compound  space group  case  theory  remark  result  experiment
Na2SnO2  Pbcn  -  HSE06  -  computed Eg (direct) 3.06 eV  -
Cs3RbO2  R-3m  -  r²SCAN+rVV10  -  E_f -1.16 eV/atom  -
KNb2S4  P-6m2  -  r²SCAN+rVV10  -  width of the energy window where the principal components of Re ε differ in sign 0.43 eV; chroma C* 7; lightness index L* 61; CIE a* 0.00; b* color value (+ yellow, − blue) -7; planar-surface αs 72 %  -
AgYF4  I4_1/amd  temperature: 300  Boltzmann equation in PET-MAD, on a structure that the potential relaxed and DFT didn't  -  ratio of coherences' conductivity κC to total lattice thermal conductivity at 300 K (Boltzmann equation, machine-learned force field) 21 %; four-phonon scattering fraction for heat-carrying phonons at 300 K (BTE, MLIP) 13 %; mean free path above which phonons carry half of the heat at 300 K (Boltzmann transport, machine-learned potential) 12.8 nm  -
YTiO3F  C2/m  -  r²SCAN  -  highest zone-centre vibrational wavenumber excluding the longitudinal-optical (LO) shift 777 cm-1; dominant Raman peak position (120–400 cm⁻¹ window) 201 cm-1; Raman efficiency of the most intense line between 120 and 400 cm⁻¹ 393.8 10⁻⁹ per cm and steradian; Raman efficiency summed over all non-longitudinal modes between 120 and 400 cm⁻¹ 893.7 10⁻⁹ per cm and steradian; fraction of the full spectrum's integrated Raman intensity due to the strongest line from 120 to 400 cm⁻¹ 29 %  -
Y2ThH9  Immm  -  r²SCAN  -  mass density 6.29 g/cm3; energy relative to the most stable decomposition products 86 meV atom⁻¹; E_coh per atom 3.52 eV/atom; density of states at the Fermi level 0.19 per eV per atom  -
Y2BiO2  I4/mmm  -  r²SCAN  -  intermediate principal plasma energy normalized to the largest 1; mean interband contribution to Im ε between 800 and 2500 nm 1.4; mean absorption cross section per unit volume of a small sphere in water at wavelengths from 700 to 1350 nm 2.9 μm² per μm³; mean absorption cross section per unit volume of a small sphere in water at wavelengths from 400 to 700 nm 27.1 μm² per μm³  -
CsRbS  Pnma  -  the Bethe-Salpeter equation (on r²SCAN's bands)  -  BSE binding energy of the lowest singlet exciton 0.376 eV; energy of the first bright exciton relative to the lowest singlet exciton 187 meV  -
Li4HgP2  R-3m  -  r²SCAN+rVV10  -  lowest optical phonon frequency at Γ 46 cm-1; maximum phonon frequency ω_max at Γ (with NAC) 441 cm-1  -
stannite Cu2HgGeS4  I-42m  -  r²SCAN+rVV10  -  εs 14.9  -
LiZrSiAs  P4/nmm  -  r²SCAN  -  computed Eg 0.00 eV  -
CH2N2  Fdd2  -  r²SCAN  -  E_f 0.02 eV/atom  -
GaSbO4  P21/c  -  r²SCAN  -  electron effective mass m* 0.27 mₑ  -
elpasolite K2NaAlH6  -  -  r²SCAN+rVV10  -  E_f -0.36 eV/atom  -
ScGeSb  P4/nmm  -  r²SCAN  -  magnetization M 0.00 μB per atom  -
SrGa  P63/mmc  no spin  r²SCAN  -  E_f -0.38 eV/atom  -
Ti4Tc  I4/m  -  linear response in r²SCAN  -  electron-phonon interaction constant λ 0.82  -
Ti2W5Tc  P4/mmm  -  r²SCAN  -  computed Eg 0.00 eV  -
TlMo3Te3  P6_3/m  -  a learned potential, Reuss's bound at 300 K, on a structure that the potential relaxed and DFT didn't  -  MLIP-predicted bulk modulus (Reuss average) at 300 K 34 GPa  -
wurtzite-stannite copper zinc silicon selenide  -  -  r²SCAN  -  computed Eg (direct) 0.92 eV  smallest direct gap 2.35 eV (wurtz-stannite, 300 K)
BaAg2Sn2  I4/mmm  -  r²SCAN  -  highest zone-centre vibrational wavenumber excluding the longitudinal-optical (LO) shift 152 cm-1; frequency of the lowest-lying optical mode 16 cm-1; frequency ω for in-phase motion of barium and its periodic copies 79 cm-1  -
ScC2O3  C2/m  -  r²SCAN+rVV10  -  frequency of the lowest-lying optical mode 90 cm-1; maximum phonon frequency ω_max at Γ (with NAC) 1860 cm-1; total bandwidth of hyperbolic dispersion 594 cm-1; lowest polar phonon frequency 105 cm-1  -
fluorite-type lutetium dihydride  -  -  r²SCAN+rVV10  -  lowest principal plasma energy 5.32 eV; planar-surface αs 43 %; −Re(ε)/Im(ε) at a wavelength of 633 nm 0.00; power reflection coefficient at 633 nm 1 %; daylight transmission through a film of thickness 10 nm 88 %  -
NaEuSnF6  P3  -  r²SCAN+rVV10  -  ¹¹⁹Sn quadrupole splitting 0.57 mm/s  -
NaAgBr2  Pmmn  -  HSE06  -  computed Eg 3.01 eV  -
Li2CoO3  C2/m  -  HSE06  -  maximum atomic magnetic moment μ_max 0.92 μ_B; magnetization 0.00 T; lowest energy among non-FM spin configurations, referenced to FM -6 meV per magnetic atom  -
PdSc2RuTe2  P-4m2  -  r²SCAN  -  electron effective mass m* 0.61 mₑ  -
Sr6HgRe12O48  P422  gap: HSE06, wavelength: 420, thickness: 500  r²SCAN with independent particles and HSE06's gap, at long wavelengths  -  long-wavelength refractive index (IPA) 1.82; zero-frequency birefringence at the independent-particle level 0.003  -
Zn3WO6  R-3  -  HSE06  without LO-TO splitting  highest-frequency Γ mode without LO–TO splitting 875 cm-1  -
YPtAl  Pnma  -  r²SCAN  -  mass density 8.78 g/cm3; energy relative to the most stable decomposition products -71 meV atom⁻¹; E_coh per atom 5.71 eV/atom; density of states at the Fermi level 0.47 per eV per atom  -
Ba2ZrTiS6  I4/m  -  r²SCAN+rVV10  -  frequency of the lowest-lying optical mode -77 cm-1; maximum phonon frequency ω_max at Γ (with NAC) 433 cm-1  -
Zn3Ge2Te5  P3m1  -  r²SCAN  -  electronic dielectric constant 14.39  -